Simulation summary

FeCoPdPtB4 (P1), 2 + 2 superlattice by vdW-DF-cx -> density of states within about 0.4 eV of the Fermi level 0.305 states/eV per atom
Pt2GeSi (Pmc21) by r2SCAN -> energy of formation -0.57 eV/atom
Al2Co4WTi (P4/mmm), 1/1 SL by rSCAN -> net moment 0.50 μB/atom
AlGaInAs2Sb (Pmm2), 1/1 SL by PW91 -> theoretical band gap 0.00 eV
hexagonal MnNiGe (P63/mmc) by optB86b-vdW -> density of states within about 0.4 eV of the Fermi level 0.704 states/eV per atom, spin polarisation near the Fermi level -19.11 %, largest spin moment on one atom 2.695 μB
HgGeSe2, sheet, two layers, parallel, Se over Se by r2SCAN (remark: doubtful: the gap is so narrow that the bands may be crossed or inverted) -> theoretical band gap 0.05 eV
GaSe, 2D form, 180°-twisted bilayer, Se-on-Ga stacking by PBEsol+D3(BJ) -> electron affinity 4.04 eV
ZnSnTe2, 2D form, bilayer, parallel stacking, Te over Zn by HSEsol -> theoretical band gap 0.77 eV
CdSiSeTe2, 2D form, bilayer, one layer rotated by 180°, Te directly above Te by rSCAN (remark: doubtful) -> density of states within about 0.2 eV of the Fermi level 0.345 states/eV per atom
PbCaCl4 (R-3m), 1/1 SL by PBEsol -> shear modulus (Hill average) 13.18 GPa, Young's modulus (Hill average) 35.89 GPa, Poisson's ratio (Hill average) 0.362, longitudinal speed of sound in a polycrystal 3.829 km/s, transverse speed of sound in a polycrystal 1.782 km/s, elastic Debye temperature 201.8 K
AlInGa2As4 (P-4m2), 2 + 2 superlattice by PBEsol -> hole mass (harmonic mean over directions) 0.075 m_e
NbTaN2 (Imm2), 1/1 SL by PBE -> theoretical band gap 0.42 eV
GaSrSi (Pmma), 1/1 SL by PBEsol -> volume 23.3 Å³/atom
fcc Rh by r2SCAN -> density of states within about 0.4 eV of the Fermi level 1.373 states/eV per atom
WSeTe, 2D form, 180°-twisted bilayer, Te-on-Se stacking by HSE06@PBE -> theoretical smallest direct gap 1.544 eV
La2MnCoGe2 (P-4m2) by PBE (remark: doubtful: the average over energy may be far from the value at the Fermi level itself, and can even change the other way) -> density of states within about 0.4 eV of the Fermi level 0.858 states/eV per atom, spin polarisation near the Fermi level -24.46 %
Ga3P2As (P-4m2) by PET-OMat-S (machine-learned potential) -> energy of formation -0.38 eV/atom
CoNiCu2 (P4mm) by RPBE -> net moment 0.55 μB/atom
In2SeS, 2D form, 180°-twisted bilayer, Se-on-S stacking by PBE+D3(BJ) (remark: doubtful) -> electron affinity 4.85 eV
GaInSTe, 2D form, 180°-twisted bilayer with S in the hollow position by PBE+D3(BJ) -> binding energy of the two layers 0.303 J/m²
HfTiZr2N4 (P-6m2), 1 + 1 superlattice by PBE -> density of states within about 0.4 eV of the Fermi level 0.305 states/eV per atom
AlIn3As2P2 (Pmm2), 2/2 SL by PBE -> volume 26.4 Å³/atom
MoSeTe, sheet, two layers, parallel, Te over Se by HSE06@PBE (remark: doubtful) -> electron affinity 4.36 eV
RbCsO2 (Pmmn), 1/1 SL by PBE -> mean electron mass 0.57 m_e
Ti4CN (I-4m2) by LDA -> energy of formation -1.13 eV/atom
MoTiSe2S2 (P-6m2), 2/2 SL by HSE03 -> theoretical band gap 0.00 eV
AlGaIn2As2P2 (Pmm2), 2/2 SL by PET-MAD-S 1.6 (machine-learned potential) -> volume 24.2 Å³/atom
HfZrC2 (C2/m) by r2SCAN+rVV10 -> theoretical band gap 0.00 eV
Be4IBr6Cl (Pm), 1/1 SL by r2SCAN+D3(BJ) -> mean distance from Cl to its 2 nearest neighbours 2.031 Å, mean distance from I to its 2 nearest neighbours 2.410 Å
BP, 2D form, 180°-twisted bilayer with B in the hollow position by rev-vdW-DF2 -> binding energy of the two layers 0.253 J/m²
TiVGe2 (Immm) by r2SCAN -> density of states within about 0.4 eV of the Fermi level 0.570 states/eV per atom
SnMg2GeO6 (Cm), 1/1 SL by r2SCAN (remark: doubtful) -> hole mass (harmonic mean over directions) 4.553 m_e